Calculated properties

We ran r²SCAN+rVV10 on Mg1 S3 Zr1 [R-3] and found that its volume per atom is 21 Å³ per atom.